Simulation summary

We ran rVV10 on β-SnSe [Cmcm, orthorhombic] (+3% biaxial strain in the (001) plane) and found that its harmonic average of the effective mass of holes over crystal directions is 0.135 m₀, its strain energy per atom is 8.381 meV/atom and its mean in-plane stress (negative in compression) is 1.498 GPa. In experiments on unstrained SnSe (orthorhombic, Pnma), the hole mass is 0.15 m_e (density-of-states).
When K$_2$PbMnV$_2$O$_8$ [P$\bar{3}$m1, trigonal] is calculated with r2SCAN (remark: doubtful), the harmonic average of the effective mass of holes over crystal directions is 6.160 m₀.